Formula & System & Theory & Remark & Bond length d_Al–Cl in the product for the bond formed in the reaction [Å] & Bond length d_N–H in the product for the bond formed in the reaction [Å] \\
\hline
slab of AlN(10-10) with one OH adsorbed at each top-layer Al site and one H at each top-layer N site & etch step *Al + *NH + HCl(g) + H2O(g) → *Al-Cl + *NH-H + H2O(g) (HCl splitting its H-Cl bond over Al and NH, with H2O as the proton's relay), 0.93 nm² cell & r2SCAN+rVV10 & the surface is metastable, as it has a lower form & 2.30 & 1.03 \\